DFT results

| Compound | Space group | System | Functional | m_e* [m0] |
|---|---|---|---|---|
| Sn2Ge2Se3Te | Pm | +1.6% uniaxial strain along [010] | GLLB-SC | 0.21 |